Computed values

PBEsol on rescaled r²SCAN geometries predicts that the defect pair of aluminum and off-center fluorine, each replacing one ruthenium atom, in Ru (elemental ruthenium) (P63/mmc) (96-site supercell, 1.83 Å apart, on lattice sites 2.71 Å apart, sharing 3 host neighbours, F beside 4 Ru) (remark: the same calculation in r2SCAN missed its lab check on indium's pairs in Cu and Ag; may include binding to the vacancy beside F; the interaction reaches far, so further shells and periodic images may matter) has an E_bind (> 0 attractive, < 0 repulsive) of 0.658 eV. PBEsol on rescaled r²SCAN geometries gives the Mn-Ru pair (Mn on Cu's site and Ru on Cu's site) in Cu (Fm-3m) (108-site supercell, 4.39 Å apart, on lattice sites 4.37 Å apart, sharing 2 host neighbours, parallel moments) (remark: the same calculation in r2SCAN missed its lab check on indium's pairs in Cu and Ag) an E_bind (> 0 attractive, < 0 repulsive) of 0.043 eV. rev-vdW-DF2 on r²SCAN+rVV10 geometries predicts that an Cr adatom on a free-standing 1H-MoS2 monolayer with a single top-side S vacancy, biaxially stretched by 4% (remark: the same calculation in r2SCAN+rVV10 missed its lab check) has an E_b at the lowest-energy site, relative to the free atom (positive = bound) of 3.16 eV and a most favorable site energy, adatom on the perfect sheet as reference of -1.37 eV. RPBE-D3(0) on r²SCAN+rVV10 geometries gives one Br atom on freestanding graphene with a 21.8° 5-7 tilt boundary (remark: barely checked against measurements; a lower site may be missing) a binding energy E_b at the lowest-energy site (with respect to the isolated atom, positive for binding) of 0.82 eV, a relative energy at the most stable site, ½ Br2 reference of 0.30 eV and an energy of the most stable site referenced to the pristine-sheet adatom of -0.01 eV.